Computed values

When AlBN2 [Cm, No. 8] is calculated with DFT-PBEsol, the average distance d_avg from Al to the 4 nearest atoms is 1.838 angstrom and the average distance d_avg from B to the 4 nearest atoms is 1.651 angstrom.